Task: estimate the DFT-PBEsol result for KLaTi$_2$O$_6$ [C2/m, #12] (uniaxially strained by -2% along [010]) (remark: without LO-TO splitting).
Answer: top zone-centre optical mode 820 1/cm

Q: What does SOGGA give for Al4PAs2Sb [R3m]?
A: The elastic stiffness coefficient c$_{33}$ is 136.3 GPa, the elastic stiffness coefficient c$_{44}$ is 31.11 GPa, the Poisson's ratio (Voigt–Reuss–Hill average) is 0.281, the empirically predicted hardness H$_V$ is 5.446 GPa, the aggregate compressional wave velocity V$_P$ is 5.726 km s⁻¹ and the transverse elastic wave velocity in the polycrystal is 3.159 km s⁻¹.

Q: What does DFT (r2SCAN) give for ScGaAlN$_3$ [Imm2, #44] (at 7.5 GPa)?
A: The volume per atom is 9.5 Å3/atom.

Q: What does DFT-PBEsol give for Ba$_2$SnTe$_3$ [C2/m, #12]?
A: The unit cell dimension a is 8.239 angstrom, the lattice parameter b is 4.759 angstrom, the cell length c is 11.72 angstrom, the crystal density is 5.609 g/cm³, the mean nearest-neighbour distance is 3.339 angstrom and the average distance d$_{avg}$ from Ba to the 6 nearest atoms is 3.440 angstrom.